Simulation summary

## Ru (space group P63/mmc), Ta_Ru-O_i pair, 96-atom host supercell, defects separated by 1.91 Å, no host atom adjacent to both, 3 ruthenium atoms next to the oxygen
r2SCAN meta-GGA results
d_min(O-Ru): 1.91 Å